Calculated properties

Crystal & Case & Theory & Remark & Result \\
\hline
dried non-crystalline SiO$_{2}$ with strained, surface-exposed Si and free OH at an areal density of 1.4 nm⁻² & Si atom (in C8H11O2Si; bonded to 2 O and C, and to O of the surface) of reacted SiPh(OMe)3 (split into C8H11O2Si (on O) and CH3O (on Si)), surface coverage 0.69 nm⁻² & HSE06 ΔSCF on r2SCAN+rVV10 geometries & not checked against measurements; one small patch, and a learned potential made the glass; the surface is metastable, as it has a lower form; other products may be lower & core-level Si 2p3/2 binding-energy shift (relative to Si bonded to 3 O and C in gaseous SiPh(OMe)3) -0.37 eV \\
bare ($\bar{1}$11) surface of monoclinic HfO$_{2}$ & Si atom (in C3H9Si; bonded to 3 C, and to O of the surface) of the adsorbed product of the step SiMe3Cl → SiMe3* + Cl*, surface coverage 0.76 nm⁻² & PBEsol ΔSCF on r2SCAN+rVV10 geometries & not checked against measurements; the product may have lower forms & ΔBE(Si 2p3/2) vs. Si bonded to 3 C and 1 Cl in Me3SiCl(g) -1.14 eV \\
pristine Rh(111) & Si atom (in ClSi; bonded to Cl, and to 3 Rh of the surface) of reacted SiH3Cl (split into ClSi (on Rh) and 3 × H (on Rh)), surface coverage 1.01 nm⁻² & r2SCAN ΔSCF on r2SCAN+rVV10 geometries & not checked against measurements; other products may be lower & Si 2p3/2 core-level shift with respect to gaseous SiH$_{3}$Cl (its Si bound to 3 H and Cl) after addition of the adsorbate-free surface work function -3.22 eV; initial-state part of the Si 2p3/2 shift (relative to Si bonded to 3 H and Cl in gaseous SiH3Cl, after adding the adsorbate-free surface's work function) 0.63 eV; final-state (screening) part of the Si 2p3/2 shift (relative to Si bonded to 3 H and Cl in gaseous SiH3Cl, after adding the adsorbate-free surface's work function) -3.85 eV \\
Ru(0001)-(1×1)-H with H in all fcc hollows & Si atom (in I3Si; bonded to 3 I, and to Ru of the surface) of reacted SiI4 (split into I3Si (on Ru) and I (on Ru)), surface coverage 0.99 nm⁻² & PBEsol ΔSCF on r2SCAN+rVV10 geometries & not checked against measurements; other products may be lower & XPS chemical shift of Si 2p3/2 vs. Si bonded to 4 I in SiI$_{4}$(g) (adsorbate-free surface work function added) -2.79 eV \\